At the MACE-MPA-0 (machine-learned potential) level, lutetium pyrosilicate (Fd-3m) shows a ΔEf of -3.31 eV atom⁻¹.

According to HISS, VPt2S6 (R-3) (magnetic ordering: ferromagnetic) (remark: doubtful: the run may have ended in a false, metastable or unconverged electronic or spin state) has a magnetization M of 0.20 μB per atom.

According to rev-vdW-DF2, Zr3S2Se2Te2 (P3m1) has a mean atomic volume of 25.8 Å³/atom.

According to r2SCAN, C15 TiCo2 has a calculated band gap of 0.00 eV.

According to WC, Ba3La3LuO9 (R3) has a calculated Eg^dir of 3.062 eV.

According to r2SCAN, Ta2TiWCo8 (P-4m2) has a unit-cell parameter a of 4.748 angstrom, a unit-cell edge length c of 6.709 angstrom, a ρ of 11.70 g cm⁻³, an average distance from each atom to its closest neighbor of 2.491 angstrom, a min. Co–1NN distance of 2.361 angstrom and a d_max from Co to its first coordination shell of 2.387 angstrom.

At the r2SCAN level, Zr2NiGeSi (C2/m) (biaxial ε∥ = -2.4%, (001) plane) shows a unit-cell parameter a of 9.647 angstrom, a b-axis length of 3.813 angstrom, a unit-cell edge length c of 9.719 angstrom, a ρ of 7.133 g cm⁻³, an average distance from each atom to its closest neighbor of 2.464 angstrom and a min. Ni–1NN distance of 2.237 angstrom.

According to r2SCAN, Nb3Co8Zn (P3m1) has a magnetization M of 0.89 μB per atom.

At the B3PW91 level, P2-sodium cobalt oxide (+3% shear, axes [1-100] and [0001]) shows a calculated Eg^dir of 4.132 eV.

At the PBEsol level, ordered Ga0.5Al0.5P0.5As0.5 (Pmm2) (at p = 3 GPa) shows a unit-cell parameter a of 3.886 angstrom, a b-axis length of 3.889 angstrom, a unit-cell edge length c of 5.493 angstrom, a ρ of 4.052 g cm⁻³, an average distance from each atom to its closest neighbor of 2.365 angstrom and a min. Ga–1NN distance of 2.351 angstrom.

According to HSE06+D3, AgCN (R3m) (-1% biaxial strain in the (11-20) plane) has a mean atomic volume of 20.0 Å³/atom.

According to PBEsol, CaPO3 (R-3) has an electron effective mass m* of 0.45 m₀.